When tetrakis(dimethylamido)hafnium adsorbed on a full inhibitor layer of (dimethylamino)dimethyl(octyl)silane (bound by SiMe2(nOct)(NMe2) → SiC12H28N* + ½ H2; 1.3 per nm²), less one molecule per cell, on pristine Cu(111) (surface cell area 1.48 nm², p = 10 Pa) is calculated with transition-state theory on r2SCAN+rVV10 (remark: not checked against measurements; with estimated vibrations), the log10 of the equilibrium fractional coverage by the intact molecule, ignoring reactions (250 °C) is -4.0.
We ran rev-vdW-DF2//r2SCAN+rVV10 on the etch step (*O)3Si(OCH3) + HF(g) → (*O)2SiF(OCH3) + *OH (HF breaking the Si-O back bond) on SiO2(101) surface in the α-cristobalite phase with a silanol number of 4.9 OH/nm² (single silanols) (cell area 1.63 nm²) (remark: not checked against measurements) and found that its adsorption energy before reaction (negative if bound) is -0.70 eV, its reaction energy (from the separated reactants to the product) is 0.36 eV and its reaction energy (from the separated reactants to the product, at the best site found) is -0.31 eV.
We ran scalar-relativistic MP2 on a free pair of neutral sodium and argon atoms (lowest-energy state found, classical scattering from the repulsive branch, as a function of c.m. collision energy) (remark: not checked against measurements) and found that its momentum-transfer cross section (at 100 eV) is 2.86 Å², its momentum-transfer cross section (at 300 eV) is 1.45 Å², its momentum-transfer cross section (at 1000 eV) is 0.670 Å² and its momentum-transfer cross section (at 3000 eV) is 0.268 Å².
We ran optB88-vdW//rev-vdW-DF2 on Al(CH3)ClF* → Al(CH3)F* + Cl* on the Al-terminated Al3Ti(110) surface (remark: this method puts whole depositions too far uphill) and found that its reaction energy (each species adsorbed separately) is 0.26 eV.
When the etch step (*Si)2SiCl2 + HCl(g) → (*Si)SiCl3 + *SiH (HCl breaking the Si-Si back bond; once the site has reacted with 1 Cl2) on Si(100)-(2×1):Cl with one Cl on each dimer atom (1.18 nm² supercell) is calculated with transition-state theory on r2SCAN+rVV10 (remark: this method missed its lab check on barriers; includes the strain of a crowded layer), the log10 of the rate of crossing the barrier in s⁻¹ (from the gas at 1 Torr, per free site, 25 °C) is -20.2, the log10 of the rate of crossing the barrier in s⁻¹ (from the gas at 1 Torr, per free site, 250 °C) is -10.5, the log10 of the rate of crossing the barrier in s⁻¹ (from the gas at 1 Torr, per free site, 600 °C) is -5.2, the log10 of the rate constant of crossing the barrier in s⁻¹ (from the adsorbed state, 25 °C) is -14.2 and the log10 of the rate constant of crossing the barrier in s⁻¹ (from the adsorbed state, 250 °C) is -3.5.
We ran r2SCAN+rVV10//rev-vdW-DF2 on CH3C adsorbed on the N termination of epsilon-TaN(10-11) (remark: the same calculation in rev-vdW-DF2 missed its lab check) and found that its formation energy (against CH4(g) and H2(g)) is 0.91 eV.
When the gas-phase reaction ZnH(OtBu) → ZnH + OtBu is calculated with ωB97M(2)//PBE0-D3(BJ) (remark: not checked against measurements), the bond dissociation enthalpy at 298 K is 383.6 kJ/mol.
We ran HSE06 ΔSCF on r2SCAN+rVV10 geometries on a surface O atom (bonded to 3 Zr; 1.8 Å below the surface's top heavy atom; one of 4 alike) of hydroxylated (001) surface of monoclinic ZrO2 with 7.5 bridging OH groups per nm² (remark: its lab check passed, but had no case like this) and found that its core-level O 1s binding energy (from the vacuum level, calibrated to one measured line) is 534.95 eV and its core-level O 1s binding-energy shift (relative to the substrate's own line) is -0.10 eV.
When the reaction [C4H10N]* + Hf(NMe2)4 → NMe2* + [C4H10N]Hf(NMe2)3 (Hf(NMe2)4 = tetrakis(dimethylamido)hafnium) at a full inhibitor layer of butylamine (bound by BuNH2 + OH* → C4H10N* + H2O; 4.2 per nm²), less one molecule per cell, on amorphous HfO2 with 6.7 OH per nm² (1.19 nm² cell, gas at 10 Pa) is calculated with transition-state theory on rev-vdW-DF2//r2SCAN+rVV10 (remark: not checked against measurements; from a constrained structure, not a true saddle; one patch of a glass that a learned potential made; the constraint may raise the top; the products lie above the transition state; with estimated vibrations), the log10 of the rate constant of the reaction from the adsorbed state in s⁻¹ (250 °C) is -3.0.
We ran ωB97M-V/SMD//B3LYP-D4 on the second transition state in the aqueous cleavage of the Si-C bond of Si(OSiH3)3-CH3 (a cluster model of a low-k organosilicate) by water (helped by ethylenediamine) (3 further explicit waters, etchant at 1 mol/L, associative path; at this point: Si-C breaks and H transfer) and found that its Si-C Wiberg bond order (bond to the leaving group) is 0.23, its intrinsic atomic orbital charge on the central Si is 1.86 e and its intrinsic atomic orbital charge on the leaving C is -1.01 e.
We ran rev-vdW-DF2 on splitting of SiClCH3* into co-products CH3* and SiCl* on the (0001) face of cobalt (remark: this method missed its lab check) and found that its activation barrier from the adsorbed reactant is 0.83 eV.
When the F_i–P_N complex in α-gallium nitride (energetically preferred configuration in each charge state) is calculated with DD-r2SCAN (remark: not checked against measurements), the lowest principal value of the elastic dipole (positive if it expands the crystal) (charge -1, Fermi level at the valence band top) is 26.1 eV, the middle principal value of the elastic dipole (positive if it expands the crystal) (charge -1, Fermi level at the valence band top) is 28.1 eV and the highest principal value of the elastic dipole (positive if it expands the crystal) (charge -1, Fermi level at the valence band top) is 32.2 eV.
We ran PBE0-D3(BJ)//ωB97X-D3(BJ) on the gas-phase dissociative electron attachment e⁻ + Rh(SiH3)(CO)2 → Rh(SiH3)(CO)⁻ + CO (remark: not checked against measurements) and found that its thermochemical threshold energy at 0 K is 0.26 eV.
We ran RPBE//rev-vdW-DF2 on atomic C adsorbed on Rh(111) precovered with 4.0 C per nm² (1.01 nm² cell) (remark: the same calculation in rev-vdW-DF2 missed its lab check on clean surfaces) and found that its formation energy (against CH4(g) and H2(g)) is 2.36 eV and its change in adsorption energy from the clean surface (positive if weaker) is 0.60 eV.
When hexagonal SiC (4H, P6₃mc) with 1.3×10²¹ As atoms/cm³ occupying 2.78% of the C positions (periodic neutral impurity centers of 3m symmetry, hexagonal site with a first shell of 4 Si, pristine r2SCAN lattice vectors, non-SOC calculation) is calculated with HSE06 on r2SCAN geometries (remark: this method missed its lab check; another form is close in energy, and other methods may prefer it), the Fermi level above the valence band edge is 3.195 eV, the optical effective mass of the electrons is 0.429 m_e and the unscreened plasma energy is 2.08 eV.
We ran r2SCAN meta-GGA on a Zn atom (bonded to 4 O; 3.15 Å from the defect) at interstitial H (charge +1; as a hydroxyl; nearest metals Ga at 2.3 Å, Zn at 2.6 Å, In at 2.6 Å, Zn at 3.1 Å and Zn at 3.4 Å) in InGaZnO4 (amorphous, low density, 5.24 g/cm³) (remark: not checked against measurements; a learned potential made the glass; without the cell's charged background, about 0.2 eV higher per unit of positive charge; with the core hole its sign may differ) and found that its initial-state Zn 1s binding-energy shift (relative to its element's mean in the defect-free film) is -0.14 eV and its initial-state Zn 1s binding-energy shift (relative to the same atom without the defect) is 0.12 eV.